DFT results

- 5H-CaAlSi [P-6m2], Ti substituting for Ca (site 3 of 3), 1 in 15: DFT-PBEsol substitutional energy 1.1 eV
- Mn2Sn3O8 [C2/m, No. 12], substitutional P impurity at the O site (P_O) (next to 3 Sn), substitution level 1/16: hybrid DFT (HSE06) (remark: doubtful: it includes the strain energy of another functional's geometry) substitutional energy 5.0 eV
- Mg5Ag6Al [C2/m, No. 12], substitutional Mn impurity at the Mg site (Mn_Mg) (site 3 of 3), substitution level 1/10: PET-OMat-S (machine-learned potential) substitutional energy 1.1 eV
- AgHg2InTe4 [I-42m], Bi substituting for Te, 1 in 16: DFT (LDA) (remark: doubtful: it includes the strain energy of another functional's geometry) substitutional energy 1.1 eV
- Sc3PtNi2 [P4/mmm], Lu substituting for Sc (8-fold site), 1 in 12: DFT (r2SCAN) substitutional energy 0.1 eV
- silicon pyrophosphate [P2_1/c, No. 14], substitutional Bi impurity at the Si site (Bi_Si), substitution level 1/4: r2SCAN+D3(BJ) substitutional energy 7.4 eV
- Pd2Ge [I4/mmm, No. 139], substitutional Zn impurity at the Ge site (Zn_Ge), substitution level 1/8: hybrid DFT (HSE06) substitutional energy 0.2 eV
- La6RuIr2Rh [R3], Zr substituting for La (site 2 of 2), 1 in 18: DFT-PBEsol substitutional energy 0.4 eV
- RbScCr2O8 [C2/m, No. 12], substitutional F impurity at the O site (F_O) (site 1 of 3), substitution level 1/24: DFT (r2SCAN) substitutional energy -0.8 eV
- MgV2O4 [R3m, No. 160], substitutional Al impurity at the Mg site (Al_Mg) (4-fold site), substitution level 1/4: r2SCAN+rVV10 substitutional energy -0.5 eV
- chalcopyrite silver indium sulfide [I-42d, No. 122], substitutional Ta impurity at the In site (Ta_In), substitution level 1/8: rev-vdW-DF2 (remark: doubtful: it includes the strain energy of another functional's geometry) substitutional energy 0.8 eV
- SrAgSi [I-4m2, No. 119], substitutional Au impurity at the Ag site (Au_Ag), substitution level 1/10: DFT (r2SCAN) substitutional energy -1.0 eV
- GaAl5As5Sb [P3m1, No. 156], substitutional P impurity at the Sb site (P_Sb), substitution level 1/4: r2SCAN+rVV10 substitutional energy -1.2 eV
- V2AlC MAX phase [P63/mmc], Mg substituting for V, 1 in 16: hybrid DFT (HSE06) substitutional energy 2.2 eV
- Y2Pd3ZnSi4 [P-4m2, No. 115], substitutional Au impurity at the Pd site (Au_Pd) (4-fold site), substitution level 1/12: DFT (r2SCAN) substitutional energy 0.7 eV
- beta-Ga2Se3 [Cc], Cu substituting for Ga (site 2 of 2), 1 in 12: r2SCAN+rVV10 (remark: doubtful: it includes the strain energy of another functional's geometry) substitutional energy 2.2 eV